Computed values

Cu2Co2PtAl5 (space group C2/m)
functional: PET-OMat-S (machine-learned potential)
wavenumber of the lowest-lying optical phonon at the Brillouin zone centre (negative if imaginary): 75.36 cm^-1

CrCu5 (space group P4/mmm)
functional: MACE-MPA-0 (machine-learned potential)
remark: not the ground state
wavenumber of the lowest-lying optical phonon at the Brillouin zone centre (negative if imaginary): 78.50 cm^-1